DFT (PBEsol) gives Cd3BeS2Te2 (space group Pmm2) a calculated direct band gap of 0.593 eV.
DFT (r2SCAN) gives BaAg2GeSi (space group I4mm) a heat of formation of -0.32 eV per atom.
EV93 predicts that ordered Cd0.2Hg0.6Mg0.2Se (space group Imm2) has a strong-absorption onset (α = 10 μm⁻¹) of 2.000 eV, a reflectance (589 nm) of 27.61 %, a n at 589 nm of 3.097, an Im(ñ) at 589 nm of 0.573, a n at 193 nm of 2.057 and an Im(ñ) at 193 nm of 1.505.
DFT (PBEsol) gives ScTiMn4 (space group F-43m) (all spins aligned parallel) a magnetic moment of 0.26 μB/atom.
DFT (PBEsol) gives Ba3Sr3Pb2SbGe3 (space group C2) (remark: without LO-TO splitting) an ω_max(Γ) of 149 cm⁻¹.
SOGGA predicts that Li4MnVAs3O12 (space group P1) has a mean atomic volume of 12.1 Å^3/atom.
TASK gives Mg2NiO3 (space group P-3m1) a magnetic moment of 0.33 μB/atom.
PET-OMat-S (machine-learned potential) predicts that TaRuNiSi3 (space group R3m) has a c44 of 57.59 GPa, a Poisson's ratio νH in the Hill approximation of 0.356, a longitudinal acoustic velocity (polycrystalline average) of 5.627 km/s, a transverse sound velocity vt of the polycrystalline aggregate of 2.664 km/s and a Debye temperature derived from elastic moduli of 359.5 K.
HSEsol predicts that ordered Ta0.5Nb0.5Pd3 (space group P-6m2) has a calculated band gap of 0.00 eV.
r2SCAN+D3(BJ) gives C2N4O4Se3 (space group C2/c) (on the lattice of C2N4O4S3) an electron effective mass m* of 1.90 m_0.
hybrid DFT (HSE06) predicts that TiWAl10 (space group P312) (under biaxial strain of +0.5% in the (0001) plane) (remark: doubtful) has a largest local magnetic moment (spin contribution) of 0.881 μB.
r2SCAN+rVV10 gives Sc2Zn2O5 (space group P-3m1) a harmonic mean of the directional hole effective masses of 1.306 m_0.
vdW-DF predicts that ordered Hf0.4Zr0.6N (space group I4/mmm) (remark: doubtful: it includes the strain energy of another functional's geometry) has a heat of formation of -1.91 eV per atom.
DFT (r2SCAN) gives Nb2Mg (space group I4/mmm) a c13 of 59.12 GPa, a c33 of 92.66 GPa, a c44 of 39.69 GPa, a Poisson's ratio νH in the Hill approximation of 0.310, a longitudinal acoustic velocity (polycrystalline average) of 4.888 km/s and a transverse sound velocity vt of the polycrystalline aggregate of 2.563 km/s.
HSE03+SOC gives C8H9ClN2O3 (space group P-1) (remark: doubtful) an electron effective mass m* of 5.25 m_0.
DFT (LDA) predicts that Cd2Ge3O8 (space group C2/m) has a heat of formation of -1.90 eV per atom.